DFT results

At the r2SCAN meta-GGA level, HfGeTiO6 (Imm2, orthorhombic) shows a formation enthalpy of -2.64 eV atom⁻¹.